KNa2P (potassium sodium phosphide) [R3m] by r²SCAN -> electron effective mass m* 0.14 m₀